First-principles data

## CsGaBiH (P3m1), (11-20) surface, 6.8 Å film
HISS results
ionization potential (IP): 4.09 eV

## orthorhombic ordered K0.2Na0.8I(100) surface (Immm), 4.6 Å film
r2SCAN+D3(BJ)-ATM results
ionization potential (IP): 5.92 eV

## tetragonal Cs2CaF4(001) surface (I4/mmm), 22.1 Å film
vdW-DF-cx results
ionization potential (IP): 5.96 eV

## tetragonal ordered In0.8Al0.2Sb(100) surface (I-4m2), 9.1 Å film
DFT-LDA results
ionization potential (IP): 4.76 eV

## monoclinic Cd4HgS4Se(010) surface (Cm), 6.2 Å film
HISS results
ionization potential (IP): 6.61 eV

## PbCN2 (Pnma), sheet, 2 layers
DFT-LDA results
ionization potential (IP): 4.60 eV

## monoclinic Mg2Zn2S3Te(010) surface (Cm), 6.0 Å film
HSE12 results
ionization potential (IP): 6.50 eV

## rhombohedral In4AlN3P2(11-20) surface (R3m), 3.7 Å film
DFT (r2SCAN) results
ionization potential (IP): 5.35 eV